Task: estimate the r2SCAN+U result for LiMn(CO3)2 (space group P-1) (300 K).
Answer: percentage contribution of tunneling to thermal conductivity 7